monoclinic Al3Ga2Sb4P (space group Cm) / HSE / Sb–neighbour distance averaged over the 4 closest atoms 2.652 Å / P–neighbour distance averaged over the 4 closest atoms 2.436 Å
Ga4AlBN4Sb2 (space group Cm) / r²SCAN / Sb–neighbour distance averaged over the 4 closest atoms 2.490 Å